First-principles data

formula	symmetry	case	functional	remark	result
tetragonal MoPt3	P4/mmm, no. 123	-	PBEsol	-	elastic Debye temperature 342.4 K
rhombohedral RbBaSrO6Br	R3m, no. 160	on the lattice of RbBaSrO6I	r2SCAN	doubtful: two programs disagree under PBEsol	mean distance from the Br site to its 6 nearest neighbours 1.818 Å
ZrPb3O8	C222	-	PBEsol	-	bulk modulus 125 GPa
orthorhombic Ta2AlCo5	C222, no. 21	+2.4% uniaxial strain along [100], other dimensions held	r2SCAN	-	calculated band gap 0.00 eV
tetragonal Mg4Mn4Si3Ge	I4mm, no. 107	+0.5% uniaxial strain along [110]	HISS	not the ground state	density of states within about 0.4 eV of the Fermi level 0.235 states/eV per atom; spin polarisation near the Fermi level -16.80 %; largest spin moment on one atom 4.352 μB
orthorhombic AgCu2	Immm, no. 71	-	MS1	-	calculated band gap 0.00 eV
tetragonal PtAu2Zn3	P4/mmm, no. 123	-	SG4	without LO-TO splitting	top optical phonon 200 cm⁻¹
Ti2ZnN MAX phase	-	-	r2SCAN	-	lowest optical phonon at the zone centre (negative if imaginary) 85.36 cm⁻¹
monoclinic Ga2PbTe4	C2/m, no. 12	-	r2SCAN	-	calculated band gap 0.00 eV
tetragonal BeHgGeSe4	I-4, no. 82	-	HSE06	-	calculated band gap 1.73 eV
tetragonal cadmium diarsenide	I4_122, no. 98	-4.5% biaxial strain in the (110) plane	HSE06	-	volume 23.9 Å³ per atom
rhombohedral Ge9C	R3m, no. 160	-0.8% uniaxial strain along [0001]	r2SCAN	-	lattice constant a 3.889 Å; lattice constant c 47.18 Å; density 5.367 g/cm³; mean distance to the nearest neighbour 2.311 Å; shortest distance from Ge to its first shell of neighbours 1.981 Å; longest distance from Ge to its first shell of neighbours 2.441 Å
hexagonal Fe3Pb	P6_3/mmc, no. 194	-	PBEsol	-	lowest optical phonon at the zone centre (negative if imaginary) 88.19 cm⁻¹
cubic tungsten dinitride	Fd-3m, no. 227	+3.6% biaxial strain in the (001) plane, other dimensions held	HSE06	-	calculated smallest direct gap 1.091 eV
tetragonal Cu2ZnGeTe4	I-4, no. 82	+1% uniaxial strain along [100]	LDA	-	calculated band gap 0.00 eV
Cs3RbPd2Te4	C2	-	vdW-DF-C09	-	energy of mixing from Cs2PdTe2 and Rb2PdTe2 in the Immm structure 2.612 meV/atom
SrPt2GeAl	I-4m2	-	HSE03	-	volume 20.0 Å³ per atom
triclinic CsSiS3	P-1, no. 2	-1.5% uniaxial strain along [100]	r2SCAN	-	static permittivity 7.6
TaB	Cmcm	-	HSE06	-	density of states within about 0.2 eV of the Fermi level 0.188 states/eV per atom; mean Fermi velocity 7.339 10⁵ m/s
orthorhombic Ca2Rh2Hg	Immm, no. 71	on the lattice of Ca2Rh2Zn	r2SCAN+SOC	-	density of states within about 0.2 eV of the Fermi level 0.487 states/eV per atom
monoclinic Cd2Sn2BiAs3	C2, no. 5	-	PET-OMat-S+D3(BJ) (machine-learned potential)	-	energy of formation 0.01 eV per atom
tetragonal MnAl2	P4/mmm, no. 123	-	LDA	-	calculated band gap 0.00 eV
tetragonal barium thioaluminate	I422, no. 97	-	PBEsol	without LO-TO splitting	top optical phonon 505 cm⁻¹
tetragonal PtCu2In	P4/mmm, no. 123	-	r2SCAN	-	density of states within about 0.2 eV of the Fermi level 0.363 states/eV per atom; mean Fermi velocity 7.500 10⁵ m/s; Drude plasma energy (mean over directions) 6.888 eV; Drude plasma energy (in the basal plane) 7.357 eV; Drude plasma energy (along c) 5.839 eV; resistivity times mean free path, ρλ (mean over directions) 9.312 10⁻¹⁶ Ω m²